compound	case	functional	remark	IIR per cell (E ⊥ surface) [km/mol]
hydroxylated (101) face of α-cristobalite SiO2 with 4.9 OH nm⁻² present as single silanols	band of the rock of CH3 bonded to N (mixed with the rock of CH3 bonded to C; the lower in wavenumber of 2 such; 2 modes per cell) at the reacting site before the step O-Hf(NEtMe)(OH)2* + H2O → O-Hf(OH)3* + HNEtMe (earlier: Hf(NEtMe)4 binds at O-H and loses NEtMe as HNEtMe, then H2O replaces the grafted group's NEtMe with OH, releasing HNEtMe (twice)), 1.6 nm² cell	r2SCAN+rVV10	not checked against measurements	4.6